| compound | space group | method | remark | result |
|---|---|---|---|---|
| Sr2Pd4Sn3As | P-4m2 | r²SCAN | - | quadrupole coupling size (As) 80.9 MHz; highest NQR line (As) 40.4 MHz |
| BaAgP | P63/mmc | r²SCAN+rVV10 shifted to the HSE06 gap | - | refractive index at long wavelengths 3.20; electronic permittivity 10.2; refractive index at 589 nm 4.07; birefringence at long wavelengths 0.505; birefringence at 589 nm 0.897; onset of direct absorption at 1 per μm 1.22 eV |
| ordered Ba0.25Ca0.75Pd2 | P3m1 | r²SCAN | - | electrons per atom (filled shells, Ba 5p) 5.9; band centre from the Fermi level (filled shells, Ba 5p) -13.48 eV; electrons per atom (filled shells, Pd 4d) 9.5; band centre from the Fermi level (filled shells, Pd 4d) -2.68 eV |
| Ca6PoSe5 | C2/m | r²SCAN+rVV10 | - | energy above hull 27 meV/atom; cohesive energy 4.63 eV/atom; density 4.30 g/cm³; formation energy with spin-orbit coupling -2.172 eV/atom |
| BaMgPd2 | R-3m | r²SCAN | - | shear modulus 21.4 GPa; Young's modulus 55.2 GPa; Poisson ratio 0.29; density 6.18 g/cm³; hydrostatic bulk modulus 43.3 GPa; universal anisotropy index 0.53 |
| HfTi2Co4As4 | Pm | HSE06 | - | computed band gap 0.00 eV |
| C5H7ClN2NiO4 | Pna21 | r²SCAN+rVV10 | - | nearest neighbours (O–H) 0.97 Å; nearest neighbours (C–H) 1.08 Å; nearest neighbours (C–O) 1.25 Å; nearest neighbours (C–N) 1.33 Å; nearest neighbours (Ni–N) 2.01 Å; nearest neighbours (H–Cl) 2.17 Å |
| Rb2NaPuOF5 | I4mm | r²SCAN shifted to the HSE06 gap | - | refractive index at long wavelengths 1.52; electronic permittivity 2.31; refractive index at 589 nm 1.53; birefringence at long wavelengths 0.103; birefringence at 589 nm 0.112; Abbe number 60 |
| BaCaMg2Ge2 | P-3m1 | r²SCAN | - | elastic constant (C11) 95.8 GPa; elastic constant (C12) 24.9 GPa; elastic constant (C13) 23.8 GPa; elastic constant (C33) 56.7 GPa; elastic constant (C44) 33.4 GPa; elastic constant (C14) 4.1 GPa |
| MgHgS2 | Pna21 | r²SCAN with spin–orbit coupling | - | valence spin splitting 0.00 meV; valence spin splitting coefficient α 0.07 eV Å; conduction spin splitting 0.00 meV |
| SrMgSnBr6 | P42nm | r²SCAN+rVV10 | - | computed least direct gap with spin-orbit coupling 3.32 eV |
| Au5As3 | Amm2 | r²SCAN | - | volume 19.5 Å³ per atom |
| Y2Co12Si7 | P-6 | r²SCAN | metallic, and in good metals electrons carry most of the heat | bulk over shear modulus 2.06; longitudinal sound speed 6.51 km/s; transverse sound speed 3.54 km/s; mean sound speed 3.95 km/s; Debye temperature 509 K; minimum lattice thermal conductivity 1.4 W/(m K) |
| TiTaGaN | P-6m2 | r²SCAN | - | mean interband ε2 from 800 to 2500 nm 34 |
| Ag2AuSb | P4/mmm | r²SCAN | - | nearest neighbours (Ag–Ag) 2.98 Å; nearest neighbours (Au–Sb) 2.98 Å |
| La5Ag4 | C2/m | r²SCAN | - | net moment 0.00 μB per atom |